Crystal, System, Method, Result
planar-constrained hexagonal h-AlN with 16.7% of the cations replaced by Mg and 16.7% by Hf, "clamped to the wurtzite phase's (0001) plane at -3% biaxial strain, one quasi-random Al32Mg8Hf8N48 cell", r²SCAN+rVV10, effective CN of Al 3.2; average first-shell bond length of Al 1.784 Å; effective CN of Mg 3.4; average first-shell bond length of Mg 1.923 Å; effective CN of Hf 4.0; average first-shell bond length of Hf 1.992 Å
B3-type Al₀.₆₇Sc₀.₃₃N with cation-site occupancies of 4.17% Zn and 4.17% Hf, "stress-free, one quasi-random Al28Sc16Hf2Zn2N48 cell", r²SCAN+rVV10, effective CN of Al 4.0; average first-shell bond length of Al 1.913 Å; effective CN of Sc 4.0; average first-shell bond length of Sc 2.074 Å; effective CN of Zn 4.0; average first-shell bond length of Zn 2.045 Å
B3-type AlN with cation-site occupancies of 4.17% Zn and 4.17% Sn, "stress-free, one quasi-random Al44Zn2Sn2N48 cell", r²SCAN+rVV10, effective CN of Al 4.0; average first-shell bond length of Al 1.892 Å; effective CN of Sn 4.0; average first-shell bond length of Sn 2.042 Å; effective CN of Zn 4.0; average first-shell bond length of Zn 2.018 Å
planar-constrained hexagonal h-AlN with 12.5% of the cations replaced by Be and 12.5% by Sn, "stress-free, one quasi-random Al36Be6Sn6N48 cell", r²SCAN+rVV10, effective CN of Al 4.2; average first-shell bond length of Al 1.926 Å; effective CN of Sn 4.5; average first-shell bond length of Sn 2.058 Å; effective CN of Be 3.3; average first-shell bond length of Be 1.822 Å
planar-constrained hexagonal h-AlN with 4.17% of the cations replaced by Li and 8.33% by Si, "stress-free, one quasi-random Al42Si4Li2N48 cell", r²SCAN+rVV10, effective CN of Al 4.7; average first-shell bond length of Al 1.940 Å; effective CN of Si 4.4; average first-shell bond length of Si 1.821 Å; effective CN of Li 4.7; average first-shell bond length of Li 2.055 Å
"HfO₂:Al,Nb (6.25 and 6.25 cat%, respectively) in the monoclinic P21/c phase", "clamped to the polar phase's (001) plane at 0% biaxial strain, in its own lowest orientation, one quasi-random Hf28Al2Nb2O64 cell", r²SCAN+rVV10, effective CN of Al 5.2
rock salt Al0.67Sc0.33N with Zn on 4.17% of the cation sites and O on 4.17% of the anion sites, "stress-free, one quasi-random Al30Sc16Zn2N46O2 cell", r²SCAN+rVV10, effective CN of Al 5.8; average first-shell bond length of Al 2.063 Å; effective CN of Sc 5.9; average first-shell bond length of Sc 2.163 Å; effective CN of Zn 5.6; average first-shell bond length of Zn 2.148 Å
"layered hexagonal AlN doped with 33.3 cat% Y, held flat", "clamped to the wurtzite phase's (0001) plane at -3% biaxial strain, one quasi-random Al32Y16N48 cell", r²SCAN+rVV10, effective CN of Al 3.3; average first-shell bond length of Al 1.831 Å; effective CN of Y 3.9; average first-shell bond length of Y 2.211 Å; effective CN of N 2.7; average first-shell bond length of N 1.865 Å